Relaxed structures from a DFT study of an O vacancy near the interface of HfO2 on GaN(0001)

They can include metastable forms and reference structures, such as a clean host or a free molecule. Learned potentials proposed many of the starting structures, and made any amorphous part.

A periodic cell (Ga75H4Hf36N75O72, charge +2), relaxed in r2SCAN:
262
Lattice="11.4785 0 0 -0.4415 11.47 0 0.3635 -0.1144 23.3649" pbc="T T T"
N 6.691 0.397 0.081
N 8.927 2.581 0.061
N 5.755 3.317 0.069
N 2.548 3.945 0.104
N 10.965 4.706 0.128
N 4.889 6.329 0.062
N 1.798 6.993 0.081
N 10.215 7.857 0.091
N 0.974 10.226 0.093
N 0.546 1.559 0.171
N 6.966 8.604 0.187
N 4.14 9.306 0.187
N 7.997 5.604 0.26
N 9.305 10.904 0.325
N 3.654 0.939 0.382
Ga 4.354 4.52 0.722
Ga 0.535 8.404 0.697
Ga 8.777 9.065 0.736
Ga 8.457 0.822 0.781
Ga 10.721 2.891 0.82
Ga 7.518 3.762 0.787
Ga 1.248 5.239 0.795
Ga 9.82 6.083 0.827
Ga 5.82 10.054 0.835
Ga 2.776 10.561 0.773
Ga 5.373 1.584 0.906
Ga 2.228 2.168 0.896
Ga 6.623 6.833 0.938
Ga 3.515 7.553 0.863
Ga -0.362 11.359 0.99
N 8.464 0.752 2.748
N 4.443 4.556 2.71
N 0.508 8.377 2.694
N 8.873 9.123 2.724
N 5.375 1.524 2.825
N 2.264 2.241 2.829
N 10.674 2.991 2.782
N 7.57 3.801 2.75
N 1.356 5.303 2.753
N 9.775 6.088 2.775
N 6.659 6.84 2.839
N 3.573 7.596 2.788
N 5.819 9.961 2.788
N 2.724 10.646 2.758
N -0.379 11.401 2.882
Ga 6.713 0.256 3.437
Ga 3.604 0.962 3.418
Ga 8.9 2.523 3.414
Ga 5.797 3.321 3.407
Ga 2.695 4.044 3.405
Ga 11.083 4.791 3.416
Ga 8.018 5.575 3.43
Ga 4.885 6.317 3.426
Ga 1.793 7.091 3.396
Ga 10.22 7.883 3.383
Ga 7.123 8.651 3.415
Ga 4.054 9.397 3.398
Ga 0.977 10.125 3.429
Ga 9.304 10.904 3.417
Ga 0.501 1.736 3.468
N 6.719 0.238 5.38
N 3.618 0.99 5.369
N 0.509 1.762 5.409
N 8.914 2.53 5.377
N 5.822 3.311 5.359
N 2.721 4.063 5.367
N 11.102 4.819 5.381
N 8.026 5.593 5.381
N 4.922 6.35 5.374
N 1.825 7.112 5.359
N 10.227 7.886 5.354
N 7.143 8.646 5.372
N 4.061 9.399 5.358
N 0.963 10.159 5.384
N 9.337 10.93 5.372
Ga 8.48 0.745 6.024
Ga 5.392 1.514 5.982
Ga 2.289 2.268 5.989
Ga 10.672 3.043 6.042
Ga 7.593 3.807 6.006
Ga 4.493 4.569 6.001
Ga 1.391 5.332 6.008
Ga 9.791 6.109 6.018
Ga 6.693 6.867 6.01
Ga 3.595 7.626 5.997
Ga 0.506 8.381 6.016
Ga 8.906 9.155 6.023
Ga 5.823 9.922 6.003
Ga 2.737 10.673 5.994
Ga 11.106 11.439 6.008
N 5.423 1.514 7.932
N 2.306 2.28 7.94
N 2.747 10.689 7.944
N 11.562 0 7.971
N 8.502 0.752 7.981
N 10.698 3.062 8.023
N 7.621 3.815 7.961
N 4.525 4.577 7.952
N 1.407 5.347 7.981
N 9.797 6.123 7.992
N 6.704 6.881 7.978
N 3.603 7.636 7.963
N 0.51 8.394 7.979
N 8.92 9.179 7.987
N 5.834 9.929 7.958
Ga 3.654 1.013 8.533
Ga 2.756 4.062 8.542
Ga 6.737 0.234 8.594
Ga 0.559 1.77 8.611
Ga 8.922 2.53 8.614
Ga 5.858 3.292 8.563
Ga 11.12 4.865 8.637
Ga 8.028 5.603 8.605
Ga 4.931 6.369 8.593
Ga 1.843 7.136 8.606
Ga 10.221 7.909 8.65
Ga 7.157 8.672 8.623
Ga 4.073 9.421 8.583
Ga 0.972 10.194 8.556
Ga 9.373 10.953 8.654
N 3.698 1.03 10.464
N 5.896 3.288 10.512
N 2.801 4.065 10.487
N 4.074 9.437 10.547
N 0.986 10.213 10.495
N 6.776 0.23 10.553
N 0.606 1.797 10.611
N 8.941 2.533 10.597
N 8.015 5.609 10.574
N 4.912 6.379 10.57
N 1.83 7.145 10.603
N 10.216 7.936 10.625
N 7.157 8.692 10.581
N 9.404 10.98 10.634
N 11.136 4.897 10.658
Ga 5.456 1.511 11.149
Ga 2.429 2.293 11.117
Ga 10.716 3.076 11.117
Ga 4.566 4.549 11.1
Ga 1.498 5.307 11.122
Ga 6.698 6.921 11.141
Ga 0.506 8.479 11.137
Ga 2.752 10.739 11.07
Ga 11.625 -0.014 11.225
Ga 8.501 0.747 11.241
Ga 7.624 3.815 11.172
Ga 3.599 7.683 11.183
Ga 5.82 9.957 11.213
Ga 9.744 6.17 11.276
Ga 8.897 9.207 11.352
O 4.829 4.229 12.943
H 8.775 9.369 12.912
O 2.6 11.023 12.87
O 5.498 1.278 12.955
O 2.631 2.407 13.02
O 10.693 2.931 12.985
O 2.071 5.284 12.957
O 6.413 6.937 12.993
O 0.672 8.656 13.024
O 0.435 0.028 13.093
O 7.723 3.803 13.11
O 9.3 6.348 13.066
O 3.41 7.919 13.082
O 5.742 9.923 13.099
O 8.408 0.806 13.209
Hf 0.761 1.862 13.892
Hf 1.57 7.074 13.891
Hf 4.025 0.841 14.124
Hf 6.391 5.141 14.053
Hf 9.027 2.59 14.177
Hf 5.143 8.059 14.189
Hf 3.329 4.331 14.296
Hf 1.334 10.223 14.361
Hf 6.934 10.994 14.462
O 4.66 6.075 14.616
O 11.455 6.092 14.735
Hf 9.437 6.269 14.953
O 6.842 8.972 15.017
O 1.987 0.811 15.133
O 10.625 1.625 15.199
O 1.51 3.369 15.157
O 3.237 10.487 15.172
O 4.056 2.529 15.433
O 5.793 0.412 15.492
O 9.6 4.235 15.499
O 2.394 5.888 15.472
O 7.464 6.219 15.517
O 1.545 8.301 15.499
O 6.098 4.097 15.762
O -0.108 10.204 15.799
O 7.994 2.067 15.858
O 8.511 10.759 15.868
Hf 0.679 4.867 16.238
O 9.68 7.956 16.177
O 4.355 8.424 16.154
Hf 10.679 0.212 16.646
Hf 5.972 2.237 16.705
Hf 7.858 8.898 16.722
Hf 3.043 7.191 16.945
Hf 4.305 10.5 16.896
Hf 2.547 2.175 16.954
Hf -0.031 8.618 17.139
O 6.262 10.067 17.248
O 4.612 5.822 17.255
Hf 9.095 3.236 17.373
O 2.312 4.265 17.377
Hf 6.638 5.398 17.39
O 0.781 1.368 17.475
O 0.365 6.498 17.503
O 3.47 0.49 17.698
O 11.161 3.892 17.696
O 7.194 3.394 17.901
O 1.913 8.81 17.909
O 8.885 5.318 17.967
O 7.149 7.354 17.965
O 9.807 1.439 18.102
O 4.404 2.847 18.055
O 10.604 10.185 18.187
O 5.931 0.778 18.25
O 8.176 9.628 18.736
Hf 3.753 4.739 18.78
O 4.372 9.768 18.836
Hf 10.59 5.578 18.997
O 3.015 6.715 18.996
Hf 11.547 2.302 19.195
O 10.096 7.571 19.204
Hf 6.328 10.578 19.249
O 5.796 5.016 19.293
O 2.204 2.637 19.353
Hf 4.204 1.206 19.624
O 9.95 3.596 19.681
Hf 2.786 8.954 19.71
Hf 7.932 7.681 19.81
Hf 9.618 10.579 19.954
O 11.414 0.626 20.296
O 2.327 10.767 20.34
O 8.282 0.241 20.438
O 1.267 5.091 20.49
O 6.406 8.901 20.463
O 5.467 2.565 20.645
O 5.629 0.112 20.744
O 1.219 7.866 20.763
O 3.794 4.726 20.941
O 10.011 5.859 21.054
O 3.913 7.884 21.108
O 8.985 8.896 21.091
Hf 6.079 4.462 21.18
O 6.963 6.46 21.163
O 11.158 9.902 21.192
O 11.667 2.892 21.293
O 7.841 3.456 21.279
Hf 2.508 6.431 21.335
Hf 10.743 7.896 21.334
O 2.918 1.496 21.403
Hf 2.128 3.344 21.441
Hf 6.998 1.397 21.532
Hf 1.428 -0.036 21.651
Hf 9.926 3.869 21.715
Hf 5.703 7.987 22.094
H 8.249 5.731 22.636
H 3.992 0.927 22.73
H 9.76 10.781 22.677

A periodic cell (Ga75H4Hf36N75O72), relaxed in r2SCAN:
262
Lattice="11.4785 0 0 -0.4415 11.47 0 0.3635 -0.1144 23.3649" pbc="T T T"
N 6.719 0.417 0.079
N 8.946 2.602 0.081
N 5.775 3.371 0.082
N 2.568 3.976 0.114
N 10.979 4.727 0.148
N 4.895 6.376 0.108
N 1.839 7.025 0.144
N 10.252 7.868 0.077
N 0.998 10.252 0.102
N 0.574 1.598 0.177
N 7.002 8.632 0.195
N 4.166 9.343 0.199
N 8.012 5.633 0.264
N 9.333 10.927 0.315
N 3.67 0.976 0.367
Ga 4.372 4.565 0.719
Ga 0.553 8.429 0.691
Ga 8.821 9.076 0.706
Ga 8.484 0.845 0.779
Ga 10.732 2.914 0.813
Ga 7.543 3.786 0.779
Ga 1.261 5.26 0.802
Ga 9.837 6.11 0.822
Ga 5.841 10.074 0.832
Ga 2.801 10.592 0.76
Ga 5.394 1.623 0.873
Ga 2.249 2.202 0.898
Ga 6.633 6.858 0.938
Ga 3.562 7.607 0.883
Ga -0.333 11.392 0.975
N 8.472 0.764 2.749
N 4.447 4.576 2.721
N 0.515 8.395 2.7
N 8.886 9.138 2.714
N 5.384 1.541 2.806
N 2.273 2.258 2.835
N 10.68 3.005 2.787
N 7.578 3.817 2.754
N 1.36 5.319 2.766
N 9.78 6.105 2.778
N 6.668 6.857 2.844
N 3.583 7.622 2.813
N 5.829 9.976 2.791
N 2.733 10.667 2.756
N -0.371 11.418 2.875
Ga 6.717 0.273 3.428
Ga 3.614 0.979 3.408
Ga 8.905 2.537 3.408
Ga 5.8 3.336 3.396
Ga 2.701 4.061 3.405
Ga 11.086 4.803 3.412
Ga 8.023 5.59 3.428
Ga 4.892 6.335 3.428
Ga 1.8 7.108 3.394
Ga 10.227 7.899 3.379
Ga 7.136 8.668 3.406
Ga 4.062 9.419 3.402
Ga 0.984 10.141 3.421
Ga 9.313 10.914 3.406
Ga 0.507 1.75 3.462
N 6.71 0.243 5.373
N 3.61 0.993 5.363
N 0.502 1.764 5.405
N 8.905 2.531 5.375
N 5.812 3.313 5.354
N 2.712 4.067 5.368
N 11.096 4.821 5.379
N 8.017 5.597 5.382
N 4.916 6.357 5.377
N 1.818 7.116 5.362
N 10.22 7.89 5.353
N 7.137 8.653 5.366
N 4.054 9.408 5.363
N 0.958 10.163 5.379
N 9.33 10.931 5.366
Ga 11.54 -0.03 6.001
Ga 8.47 0.743 6.019
Ga 5.38 1.516 5.977
Ga 2.281 2.271 5.985
Ga 10.664 3.045 6.037
Ga 7.582 3.808 6
Ga 4.483 4.575 5.996
Ga 1.382 5.336 6.008
Ga 9.785 6.11 6.012
Ga 6.684 6.876 6.008
Ga 3.586 7.632 5.999
Ga 0.499 8.385 6.016
Ga 8.897 9.155 6.023
Ga 5.816 9.925 6.003
Ga 2.728 10.678 5.997
N 5.394 1.502 7.922
N 2.284 2.272 7.933
N 4.498 4.574 7.943
N 2.723 10.682 7.946
N 11.54 -0.011 7.959
N 8.475 0.733 7.976
N 10.676 3.051 8.014
N 7.595 3.804 7.955
N 1.388 5.338 7.978
N 9.78 6.11 7.979
N 6.681 6.882 7.972
N 3.584 7.632 7.963
N 0.491 8.387 7.976
N 8.898 9.165 7.984
N 5.811 9.921 7.955
Ga 3.626 1.005 8.541
Ga 5.82 3.282 8.549
Ga 2.735 4.051 8.549
Ga 6.702 0.224 8.598
Ga 0.537 1.756 8.606
Ga 8.899 2.512 8.601
Ga 11.101 4.853 8.638
Ga 8.005 5.601 8.588
Ga 4.911 6.362 8.598
Ga 1.824 7.126 8.61
Ga 10.2 7.891 8.647
Ga 7.132 8.67 8.639
Ga 4.052 9.415 8.595
Ga 0.947 10.186 8.566
Ga 9.356 10.936 8.651
N 6.715 0.214 10.549
N 3.652 1.013 10.466
N 5.835 3.269 10.483
N 2.771 4.039 10.487
N 7.979 5.597 10.54
N 0.942 10.198 10.502
N 0.569 1.771 10.589
N 8.902 2.496 10.581
N 11.112 4.868 10.65
N 4.883 6.364 10.566
N 1.802 7.122 10.597
N 10.189 7.893 10.607
N 7.121 8.69 10.594
N 4.039 9.424 10.55
N 9.377 10.945 10.62
Ga 2.38 2.271 11.139
Ga 10.684 3.045 11.092
Ga 7.567 3.8 11.09
Ga 4.53 4.538 11.123
Ga 1.476 5.282 11.139
Ga 6.67 6.909 11.15
Ga 0.471 8.453 11.131
Ga 2.714 10.72 11.083
Ga 8.451 0.685 11.211
Ga 5.404 1.501 11.165
Ga 3.569 7.666 11.193
Ga 11.584 -0.024 11.256
Ga 9.708 6.13 11.288
Ga 5.777 9.952 11.28
Ga 8.881 9.167 11.357
O 4.806 4.233 12.948
H 8.856 9.25 12.908
O 2.508 11.018 12.867
O 5.379 1.309 12.968
O 2.524 2.379 13.031
O 10.623 2.879 12.958
O 7.587 3.746 12.993
O 2.074 5.254 12.951
O 6.391 6.936 12.989
O 0.619 8.622 13.008
O 0.335 0.064 13.124
O 8.334 0.636 13.144
O 9.243 6.236 13.054
O 3.374 7.891 13.073
O 5.626 9.948 13.137
Hf 8.866 2.529 13.933
Hf 1.538 7.034 13.883
Hf 0.7 1.898 13.982
Hf 6.411 5.138 14.085
Hf 3.931 0.818 14.154
Hf 5.124 8.084 14.18
Hf 3.355 4.334 14.352
Hf 1.247 10.179 14.355
O 4.671 6.077 14.616
O 11.424 5.985 14.662
Hf 6.92 11.112 14.659
Hf 9.426 6.231 14.986
O 6.823 9.015 14.979
O 1.888 0.781 15.157
O 1.491 3.377 15.201
O 3.115 10.433 15.164
O 10.492 1.784 15.332
O 2.388 5.883 15.433
O 5.58 0.407 15.538
O 3.976 2.514 15.456
O 1.487 8.251 15.483
O 7.786 1.721 15.569
O 7.439 6.277 15.551
O 5.977 4.092 15.745
O -0.136 10.127 15.813
O 8.57 10.726 15.875
O 4.309 8.39 16.139
O 9.677 7.929 16.222
Hf 0.656 4.904 16.289
Hf 10.737 0.172 16.679
Hf 5.978 2.229 16.694
O 9.829 5.14 16.72
Hf 7.835 8.859 16.665
Hf 9.29 3.063 16.846
Hf 4.22 10.416 16.859
Hf 2.525 2.207 17.034
Hf 2.995 7.125 16.968
O 6.259 10.19 17.13
Hf -0.016 8.562 17.205
O 4.633 5.838 17.292
O 2.393 4.321 17.355
Hf 6.66 5.452 17.408
O 0.837 1.238 17.548
O 0.592 6.526 17.501
O 7.485 3.452 17.564
O 11.31 3.648 17.636
O 3.532 0.497 17.714
O 6.903 7.502 17.889
O 2.007 8.848 17.877
O 9.802 1.395 18.046
O 4.406 2.82 18.099
O 10.658 10.185 18.208
O 6.086 0.901 18.336
O 8.209 9.58 18.665
Hf 3.79 4.724 18.799
Hf 10.341 5.562 18.787
O 8.382 5.771 18.776
O 4.431 9.803 18.83
O 3.043 6.703 19.038
O 10.366 7.616 19.095
Hf 11.499 2.273 19.196
O 5.84 4.849 19.239
Hf 6.385 10.564 19.168
O 2.109 2.75 19.346
Hf 4.312 1.133 19.631
O 10.035 3.71 19.659
Hf 7.941 7.577 19.698
Hf 2.854 8.9 19.704
Hf 9.652 10.486 19.95
O 11.41 0.569 20.317
O 2.364 10.706 20.343
O 8.352 0.172 20.43
O 6.455 8.909 20.425
O 5.706 0.047 20.739
O 5.532 2.498 20.69
O 1.344 5.123 20.787
O 1.355 7.883 20.842
O 3.89 4.699 20.953
O 10.026 5.898 21.035
O 9.044 8.75 20.999
Hf 6.134 4.412 21.147
O 4.011 7.897 21.103
O 6.902 6.452 21.162
O 11.182 9.848 21.215
O 2.949 1.474 21.329
O 11.644 2.855 21.296
O 7.91 3.412 21.27
Hf 10.837 7.808 21.271
Hf 2.109 3.335 21.444
Hf 2.636 6.429 21.449
Hf 7.084 1.34 21.497
Hf 1.453 -0.075 21.602
Hf 9.968 3.935 21.675
Hf 5.79 8.015 22.045
H 8.266 5.758 22.637
H 3.985 0.968 22.714
H 9.795 10.822 22.668

A periodic cell (Ga75H4Hf36N75O72, charge +2), relaxed in r2SCAN:
262
Lattice="11.4785 0 0 -0.4415 11.47 0 0.3635 -0.1144 23.3649" pbc="T T T"
N 6.719 0.416 0.068
N 8.962 2.602 0.096
N 5.773 3.36 0.078
N 2.574 3.976 0.109
N 4.909 6.364 0.072
N 1.83 7.02 0.147
N 10.246 7.88 0.104
N 0.999 10.242 0.101
N 0.578 1.579 0.199
N 10.983 4.732 0.168
N 6.998 8.623 0.177
N 4.168 9.331 0.169
N 8.025 5.622 0.254
N 9.331 10.926 0.321
N 3.68 0.964 0.389
Ga 4.38 4.558 0.726
Ga 0.555 8.427 0.725
Ga 8.804 9.086 0.731
Ga 8.482 0.84 0.786
Ga 10.755 2.903 0.85
Ga 7.534 3.782 0.793
Ga 1.267 5.253 0.823
Ga 9.838 6.114 0.847
Ga 5.838 10.066 0.823
Ga 2.809 10.581 0.77
Ga 5.401 1.615 0.89
Ga 2.254 2.191 0.908
Ga 6.64 6.853 0.935
Ga 3.573 7.599 0.876
Ga -0.337 11.383 0.995
N 4.452 4.575 2.72
N 0.519 8.393 2.712
N 8.884 9.14 2.723
N 8.474 0.766 2.75
N 5.389 1.541 2.816
N 2.278 2.258 2.84
N 10.687 3.005 2.804
N 7.58 3.818 2.757
N 1.366 5.316 2.773
N 9.783 6.106 2.79
N 6.671 6.856 2.837
N 3.589 7.618 2.802
N 5.83 9.976 2.782
N 2.736 10.662 2.758
N -0.368 11.413 2.889
Ga 6.72 0.27 3.433
Ga 3.619 0.977 3.415
Ga 8.907 2.537 3.416
Ga 5.803 3.336 3.407
Ga 2.708 4.058 3.415
Ga 11.092 4.806 3.427
Ga 8.024 5.591 3.434
Ga 4.896 6.334 3.431
Ga 1.809 7.106 3.402
Ga 10.228 7.902 3.391
Ga 7.133 8.668 3.409
Ga 4.066 9.416 3.405
Ga 0.99 10.141 3.435
Ga 9.314 10.917 3.417
Ga 0.515 1.746 3.477
N 6.713 0.247 5.378
N 3.615 0.996 5.369
N 0.508 1.766 5.417
N 8.91 2.537 5.379
N 5.816 3.317 5.362
N 2.718 4.068 5.375
N 11.102 4.825 5.39
N 8.022 5.602 5.385
N 4.92 6.359 5.379
N 1.825 7.117 5.365
N 10.226 7.896 5.36
N 7.14 8.656 5.366
N 4.058 9.41 5.364
N 0.964 10.167 5.388
N 9.335 10.938 5.373
Ga 11.545 -0.028 6.009
Ga 8.474 0.751 6.02
Ga 5.384 1.52 5.983
Ga 2.287 2.272 5.993
Ga 10.668 3.047 6.042
Ga 7.586 3.814 6.002
Ga 4.486 4.578 6.001
Ga 1.39 5.338 6.013
Ga 9.789 6.116 6.014
Ga 6.688 6.88 6.007
Ga 3.592 7.635 6.001
Ga 0.506 8.388 6.017
Ga 8.899 9.162 6.021
Ga 5.82 9.93 6.001
Ga 2.734 10.682 6
N 5.397 1.513 7.936
N 2.289 2.276 7.946
N 11.548 -0.006 7.971
N 8.482 0.75 7.978
N 10.68 3.056 8.023
N 7.601 3.816 7.958
N 4.5 4.58 7.952
N 1.396 5.34 7.988
N 9.788 6.121 7.984
N 6.687 6.89 7.973
N 3.589 7.639 7.97
N 0.502 8.393 7.978
N 8.901 9.178 7.981
N 5.817 9.931 7.954
N 2.729 10.691 7.952
Ga 3.629 1.01 8.548
Ga 5.83 3.296 8.547
Ga 6.714 0.232 8.588
Ga 0.542 1.762 8.608
Ga 8.9 2.526 8.604
Ga 2.739 4.052 8.555
Ga 11.106 4.858 8.628
Ga 8.012 5.611 8.582
Ga 4.918 6.368 8.588
Ga 1.828 7.131 8.608
Ga 10.209 7.909 8.633
Ga 7.139 8.681 8.628
Ga 4.058 9.426 8.588
Ga 0.956 10.189 8.567
Ga 9.356 10.949 8.646
N 6.734 0.229 10.545
N 3.655 1.017 10.489
N 5.849 3.293 10.492
N 2.77 4.034 10.51
N 7.994 5.617 10.543
N 4.049 9.438 10.547
N 0.954 10.2 10.511
N 0.571 1.78 10.605
N 8.9 2.524 10.595
N 4.894 6.368 10.563
N 1.807 7.122 10.608
N 10.198 7.926 10.595
N 7.127 8.705 10.589
N 9.373 10.967 10.617
N 11.113 4.874 10.651
Ga 5.424 1.517 11.12
Ga 10.684 3.053 11.09
Ga 7.575 3.831 11.11
Ga 4.531 4.547 11.108
Ga 1.47 5.285 11.126
Ga 6.68 6.924 11.124
Ga 0.478 8.458 11.139
Ga 2.717 10.718 11.092
Ga 11.583 -0.026 11.236
Ga 8.463 0.718 11.214
Ga 2.375 2.266 11.153
Ga 9.73 6.163 11.23
Ga 3.583 7.675 11.164
Ga 8.884 9.191 11.348
Ga 5.788 9.97 11.252
O 5.45 1.363 12.937
H 8.845 9.302 12.9
O 2.537 10.991 12.905
O 10.61 2.868 12.972
O 7.597 3.846 13.033
O 4.752 4.24 12.963
O 2.021 5.205 12.979
O 9.327 6.333 13.02
O 6.413 6.96 12.98
O 3.408 7.897 13.038
O 0.623 8.59 13.03
O 0.339 0.035 13.1
O 2.523 2.306 13.101
O 5.635 9.999 13.128
O 8.367 0.762 13.169
Hf 1.589 7.042 13.867
Hf 0.627 1.845 13.987
Hf 8.873 2.609 13.998
Hf 4.009 0.854 14.06
Hf 6.303 5.188 14.079
Hf 5.183 8.174 14.114
Hf 3.278 4.298 14.33
Hf 1.269 10.152 14.402
O 4.618 6.149 14.629
Hf 7.031 11.122 14.685
O 11.445 6.058 14.811
Hf 9.419 6.229 14.899
O 6.934 9.041 14.925
O 1.468 3.306 15.247
O 1.426 0.608 15.347
O 3.069 10.649 15.271
O 10.429 1.778 15.364
O 9.3 4.205 15.361
O 1.803 8.259 15.39
O 5.67 0.468 15.475
O 3.924 2.464 15.464
O 2.393 5.819 15.506
O 7.44 6.239 15.523
O 7.833 1.798 15.631
O 6.007 4.078 15.741
O 11.312 9.844 15.819
O 8.678 10.744 15.87
O 4.451 8.555 16.07
Hf 0.691 4.863 16.316
O 9.629 7.809 16.284
Hf 10.996 0.111 16.576
Hf 5.905 2.25 16.7
Hf 7.865 8.864 16.661
Hf 3.176 7.24 16.817
Hf 4.299 10.576 16.876
Hf 9.177 2.792 17.024
Hf 2.534 2.225 17.102
O 6.345 10.237 17.102
O 4.662 5.815 17.231
Hf 6.686 5.422 17.393
Hf 11.365 8.468 17.363
O 2.257 4.276 17.497
O 0.768 1.444 17.592
O 10.866 3.911 17.579
O 0.311 6.402 17.583
O 7.406 3.368 17.681
O 3.445 0.504 17.777
O 6.935 7.477 17.884
O 1.899 8.745 17.856
O 9.836 1.247 18.091
O 4.394 2.874 18.082
O 5.926 0.795 18.238
O 10.718 10.228 18.222
O 8.571 5.739 18.533
O 8.233 9.57 18.661
Hf 3.792 4.824 18.802
O 4.423 9.729 18.752
O 3.089 6.769 18.899
Hf 10.449 5.548 19.017
O 5.857 4.917 19.242
O 10.304 7.672 19.17
Hf 6.375 10.533 19.173
Hf 11.495 2.276 19.295
O 2.146 2.628 19.392
Hf 2.834 8.88 19.649
Hf 4.237 1.146 19.672
Hf 7.988 7.573 19.668
O 10.024 3.633 19.779
Hf 9.632 10.538 19.928
O 2.371 10.702 20.335
O 8.305 0.185 20.391
O 11.385 0.63 20.38
O 6.453 8.867 20.381
O 1.412 5.104 20.614
O 5.682 0.047 20.703
O 5.513 2.511 20.662
O 1.319 7.86 20.811
O 3.91 4.743 20.948
O 9.013 8.808 21.011
O 10.073 5.9 21.069
O 6.974 6.442 21.131
O 3.987 7.866 21.072
Hf 6.137 4.427 21.159
O 11.179 9.892 21.188
O 7.889 3.402 21.292
Hf 10.805 7.894 21.34
O 2.959 1.461 21.397
O 0.228 2.913 21.371
Hf 2.169 3.348 21.448
Hf 7.049 1.348 21.497
Hf 2.6 6.45 21.469
Hf 1.481 -0.082 21.645
Hf 9.972 3.898 21.794
Hf 5.792 7.995 22.031
H 8.267 5.762 22.632
H 3.999 0.955 22.737
H 9.792 10.819 22.674
